First-principles data

DFT (PBEsol) run on α-cristobalite SiO2(101) with 4.9 single silanols per nm², band of the C-N stretch of N bonded to C and Mo (mixed with the Mo-N stretch of N bonded to C and Mo; the higher in wavenumber of 2 such; one mode per cell) at the reacting site after the step O-H* + Mo(NtBu)2(NMe2)2 → O-Mo(NtBu)2(NMe2)* + HNMe2, 1.6 nm² cell (remark: the product may have lower forms) finished: mean length of the stretching bonds = 1.442 Å